Computed values

amorphous InGaZnO4 (cooled at 270 K/ps), O atom (bonded to 2 In, 1 Ga and 1 Zn; 3.55 Å from the defect) at interstitial H (charge +1; as a hydroxyl; nearest metals Zn at 2.5 Å, Zn at 2.5 Å, In at 2.7 Å, Ga at 3.0 Å and Ga at 3.0 Å) / DFT (r2SCAN) (remark: such values missed their lab check; a learned potential made the glass) / ¹⁷O QCC (C_Q): 5.56 MHz / quadrupolar asymmetry: 0.54